First-principles data

## monoclinic Ba1 O8 Ru2 (space group C2/m)
r2SCAN results
ρλ along the worst axis: 169 ×10⁻¹⁶ Ω m²
transport spin polarization Pt: 100 %

## triclinic Ce1 Cl8 Na2 Np1 (space group P-1)
r2SCAN+U results
average volume per atom: 29.7 Å³ per atom